Simulation summary

orthorhombic NaKGeO₃ [Pna2₁]
functional: r2SCAN
lattice thermal conductivity along the most conductive direction at 300 K (BTE, r2SCAN): 1.66 W/(m K)

cubic InBiSrBaO₆ [F-43m]
functional: r2SCAN+rVV10
cell volume per atom: 15 A^3/atom

Sr3Fe2O5 [Immm]
functional: derived from displacements and Berry phases for the dielectric response (r2SCAN+U)
mean polar phonon frequency: 216 cm^-1

rhombohedral InHg [R-3m], no spin
functional: r2SCAN+rVV10
E_form: 0.0 eV per atom